| formula | symmetry | functional | remark | result |
|---|---|---|---|---|
| cubic AlNaCs2H6 | Fm-3m | r²SCAN+rVV10 | - | crystal density 3.45 g/cm3; formation energy ΔEcp relative to the most competing phases 7 meV per atom; cohesive energy Ec 2.40 eV/atom |
| cubic Al16Ru7Sc6 | Fm-3m | r²SCAN, for the best-conducting or the mean polarisation | above a zero of ε1 at 0.53 eV that is too damped to count | lowest plasmon energy ħω_p (highest-conductivity or averaged polarization) 18.55 eV |
| ZrI | P4/nmm | r²SCAN+rVV10 | - | transparency bandwidth above the lowest plasmon energy 0.00 eV; width of the spectral range with hyperbolic behavior 0.29 eV; C* (CIE L*C*h) 10; CIE L* 67; colour coordinate a* -3; CIE 1976 colour parameter b* -9 |
| orthorhombic barium zirconium selenide (BaZrSe3) | Cmc21 | HSE06 | - | calculated direct band gap 0.12 eV |